Calculated properties

Crystal, Symmetry, Theory, Imaginary dielectric function ε2 (interband only) at 0.5 eV, Imaginary dielectric function ε2 (interband only) at 0.75 eV, Imaginary dielectric function ε2 (interband only) at 1 eV, Imaginary dielectric function ε2 (interband only) at 1.25 eV, Imaginary dielectric function ε2 (interband only) at 1.5 eV, Imaginary dielectric function ε2 (interband only) at 2 eV
TiNiAs2, Pnma, r²SCAN, 65, 41, 29, 25, 25, 19